Calculated properties

| Compound | Space group | Case | Functional | Remark | Result |
|---|---|---|---|---|---|
| CaMgSc4O8 | R3m | Ag substituting for Ca, 1 in 4 | r2SCAN0 | - | calculated electronic gap between occupied and empty levels 2.925 eV; total spin magnetic moment of the cell 1 Bohr magnetons; maximum site-projected spin moment 0.477 Bohr magnetons |
| CuBC4N4 | P-43m | In substituting for Cu, 1 in 4 | r2SCAN | - | substitution energy E_sub 4.66 eV |
| ordered BiSbS1.5Se1.5 | - | neutral V_Se (next to 3 Bi and 2 Sb) in a sheet, 30 atoms per supercell | HSE06 | - | ionization potential (IP) 5.32 eV |
| MnAl | P4/mmm | (101) surface, 6.4 Å film | HISS | - | calculated Eg 0.00 eV |
| AuInTe2 | Pccm | - | TASK | - | conduction-band effective mass 0.30 m_0 |
| Ti3Ni3Ge2Si | P-62m | (10-10) surface, 5.3 Å film | HSE12s | doubtful: it includes the strain energy of another functional's geometry | E_surf 2.52 J/m² |
| Al2S2Se | I41md | neutral S_Se, 40 atoms per supercell | HSE12 | - | calculated widest band gap in the vicinity of the Fermi level 4.216 eV; calculated electronic gap between occupied and empty levels 4.216 eV |
| Cu2SnS2Se | Cmc21 | (110) surface, 11.6 Å film | r2SCAN+SOC | - | ionization potential (IP) 5.07 eV |
| Cd2HgS2Se | Imm2 | - | LDA | - | calculated electronic gap between occupied and empty levels 0.183 eV |
| Ta4CuGa | I422 | neutral Ta_Ga, 24 atoms per supercell | HSE06 | - | density of states within about 0.4 eV of the Fermi energy 0.586 states/eV per atom |
| MgPt6Sn | P4/mmm | neutral V_Mg, relative to the pure elements, supercell of 32 atoms | PET-OMAD-S (machine-learned potential) | - | E_f 3.37 eV |
| Sc2RuCo(110) | P4/mmm | 6.6 Å thick film | PBEsol | - | work function Φ 4.24 eV |
| CrB-type niobium monoboride(100) | - | 4.9 Å thick film | HSE06 | doubtful: it includes the strain energy of another functional's geometry | E_surf 4.18 J/m² |
| ordered Cd0.6Hg0.4Te | Cm | Cl_Te (next to 4 Cd), 1-in-15 replacement | vdW-DF2 | doubtful: it includes the strain energy of another functional's geometry | substitution energy E_sub -0.72 eV |
| MoRu2Si | P4/mmm | neutral Mo_Si, relative to the pure elements, supercell of 32 atoms | PBEsol | - | E_f 2.26 eV |
| Ga2AlB2As5 | R3m | - | r2SCAN | - | calculated widest band gap in the vicinity of the Fermi level 0.428 eV; calculated electronic gap between occupied and empty levels 0.428 eV |
| ordered In0.2Al0.8P0.2Sb0.8(100) | I-4 | 19.2 Å thick film | PBEsol | - | E_surf 0.91 J/m² |
| aluminum vanadate | Cmcm | - | GAM | - | ΔEf -2.13 eV per atom |
| V3PdCu | I4mm | - | MACE-MPA-0 (machine-learned potential) | - | incompressibility 172 GPa |
| Ca4IrPt | C2/c | - | r2SCAN | - | shortest interatomic distance d_min 2.875 angstrom |
| UTi2O6(010) | C2/m | 7.5 Å thick film | r2SCAN | - | magnetic moment 0.22 Bohr magnetons per atom |
| Zr4C2O | P-1 | B substituting for C, 1 in 10 | r2SCAN | - | density of states within about 0.4 eV of the Fermi energy 0.309 states/eV per atom |
| VMoRu | P4/nmm | Cr_V, 1-in-8 replacement | HSE06 | - | substitution energy E_sub 2.17 eV |
| Ga3Al2BAs6 | P1 | Zn_Al (site 1 of 2), 1-in-4 replacement | PET-MAD-S 1.6+D3(BJ) (machine-learned potential) | - | substitution energy E_sub 0.86 eV |